Calculated properties

Within HSE06 hybrid DFT, NbZr₂O₂N₃ (space group Cmcm) is found to have a formation energy per atom of -2.17 eV atom⁻¹.
iron(III) niobate (space group Pmma) was studied in r2SCAN+U, where its formation energy per atom equals -2.39 eV atom⁻¹.
Within r2SCAN meta-GGA, Al₇Co₈Y₉ (space group Pm) is found to have a formation energy per atom of -0.31 eV atom⁻¹.
Zn4GaAl5S12 (space group P1) was studied in HSE06 hybrid DFT, where its formation energy per atom equals -1.05 eV atom⁻¹.
CsTi6Sb8 (space group P6/mmm) was studied in r2SCAN+rVV10, where its formation energy per atom equals -0.53 eV atom⁻¹.
Within r2SCAN+rVV10, BaZnS2 (space group C2/c) is found to have a formation energy per atom of -1.63 eV atom⁻¹.
NbBi₄Y₇Ca₄S₈ (space group P3m1) was studied in r2SCAN meta-GGA, where its formation energy per atom equals -1.74 eV atom⁻¹.
BiLuO₄ (space group I4₁/amd) was studied in r2SCAN+rVV10, where its formation energy per atom equals -2.03 eV atom⁻¹.
Within r2SCAN+U+rVV10, Mn5O6(TeO3)2 (space group P-1) is found to have a formation energy per atom of -1.67 eV atom⁻¹.
Within HSE06 hybrid DFT, LiNa₂As (space group P6₃/mmc) is found to have a formation energy per atom of -0.58 eV atom⁻¹.
Within r2SCAN+rVV10, Zn₂SF₂ (space group P4₂/nmc) is found to have a formation energy per atom of -1.89 eV atom⁻¹.
Tc4Pd3Zn (space group P-6m2) was studied in r2SCAN meta-GGA, where its formation energy per atom equals 0.09 eV atom⁻¹.
Within optB88-vdW, Sn₂TeSe (space group Pmc2₁) is found to have a formation energy per atom of -0.37 eV atom⁻¹.
Mo₈Nb₁₂Sc₂Pd₇Se₈S₃₂ (space group R3m) was studied in r2SCAN meta-GGA, where its formation energy per atom equals -1.05 eV atom⁻¹.
Ti₂Hf₅NaSi₇Te₇ (space group C2/m) was studied in r2SCAN meta-GGA, where its formation energy per atom equals -0.77 eV atom⁻¹.
Within r2SCAN meta-GGA, TiAs2 (space group Pnma) is found to have a formation energy per atom of -0.69 eV atom⁻¹.
Within r2SCAN+rVV10, B₆PoO₁₂ (space group R-3) is found to have a formation energy per atom of -2.09 eV atom⁻¹.
Ba3GeI2 (space group C2/m) was studied in r2SCAN meta-GGA, where its formation energy per atom equals -1.44 eV atom⁻¹.
Cd₃AgCa₂As₄ (space group Pm) was studied in r2SCAN meta-GGA, where its formation energy per atom equals -0.65 eV atom⁻¹.
Pb15ZnS32 (space group C2) was studied in HSE06 hybrid DFT, where its formation energy per atom equals -0.31 eV atom⁻¹.
ScHf4N4 (space group C2/m) was studied in r2SCAN meta-GGA, where its formation energy per atom equals -1.78 eV atom⁻¹.
Within r2SCAN meta-GGA, Cr2FeC2 (space group Cmcm) is found to have a formation energy per atom of 0.15 eV atom⁻¹.
NbSrO₃ (space group Cmcm) was studied in r2SCAN meta-GGA, where its formation energy per atom equals -3.05 eV atom⁻¹.
Within r2SCAN meta-GGA, Ca₁₂Sb₃B₄O₁₂As (space group P6₃/mmc) is found to have a formation energy per atom of -2.61 eV atom⁻¹.